DFT results

| Compound | Symmetry | Case | Theory | Remark | Result |
|---|---|---|---|---|---|
| 1T-niobium disulfide | - | at 1 GPa | r2SCAN+rVV10+SOC | - | electronic DOS in a window of about ±0.2 eV centered on the Fermi energy 0.597 states/eV per atom; avg. Fermi velocity vF 4.531 10⁵ m/s |
| MnIr2Al3 | P4/mmm | -3.6% equibiaxial strain in (110), other strain components zero | MACE-MPA-0 (machine-learned potential) | - | strain energy per atom 55.43 meV/atom; average in-plane stress (tensile positive) -21.94 GPa |
| TaIrNi2 | P4/mmm | - | r2SCAN+rVV10 | - | E_form -0.47 eV atom⁻¹ |
| ZnGeSe3 | R-3 | - | MACE-MPA-0 (machine-learned potential) | - | c44 2.04 GPa; νH 0.350 |
| Ga2TeSe4 | I4/m | -1% uniaxial strain along [001] | DFT (r2SCAN) | - | hole effective mass (harmonic mean over directions) 0.962 m₀; strain energy per atom 0.751 meV/atom; uniaxial stress (tension positive) -0.826 GPa |
| YNiCu | Pmma | - | PBEsol+DMFT | - | largest paramagnetic-state d-shell local moment at long times 0.062 μ_B; largest instantaneous d-shell magnetic moment 0.987 μ_B; mass enhancement m*/m 1.134 |
| Sn4SO7 | R3 | - | r2SCANh | - | calculated band gap 1.49 eV |
| FeMnPt3Ni | P4mm | at 2 GPa | DFT (r2SCAN) | not the ground state | unit-cell parameter a 2.768 Å; cell length c 10.86 Å; mass per unit volume 15.06 g cm⁻³; ⟨dNN⟩ 2.649 Å |